First-principles data

PBEsol run on Mg3AuN (space group Pm-3m), neutral Au-on-Mg antisite, 40-atom cell finished: density of states N(E) averaged over approximately EF ± 0.4 eV = 0.316 states/eV per atom
PBEsol run on Mg2ZnO3 (space group Cmc21), (100) surface, 4.9 Å film finished: electron affinity χ = 2.93 eV
r²SCAN run on Mg4Sc3Ag (space group P4/mmm), (110) surface, 7.4 Å film finished: work function = 3.86 eV
HSE06 run on N2OZr6 (space group Pnnm, orthorhombic) (remark: doubtful: it includes the strain energy of another functional's geometry) finished: enthalpy of formation = -1.49 eV/atom
TM run on La2Sc3 (space group R-3m, rhombohedral), Sc-site Lu (Lu_Sc) (next to 3 La and 9 Sc), 1 in 21 finished: density of states N(E) averaged over approximately EF ± 0.4 eV = 1.424 states/eV per atom
r²SCAN run on AlAu8 (space group C2/m, monoclinic), neutral interstitial C (C_i), 27-atom cell, Au-rich (remark: doubtful: the cells may differ in a second way, such as a distortion that only some of them made, so their differences needn't come from the stated change) finished: defect formation enthalpy ΔHf = 3.44 eV
r²SCAN run on AlGeO5Y (space group Pbam, orthorhombic), O-site N (N_O) (next to 2 Ge), 1 in 20 finished: unit cell dimension a = 7.194 Å, b-axis length = 8.383 Å, c-axis lattice parameter = 5.646 Å, average distance from the impurity site to the 2 nearest atoms = 1.918 Å, change in cell volume per atom = 0.529 %
r²SCAN run on Po (space group R-3m), neutral C interstitial, 32-atom cell, from the pure elements (remark: doubtful: it includes the strain energy of another functional's geometry) finished: defect formation enthalpy ΔHf = 5.53 eV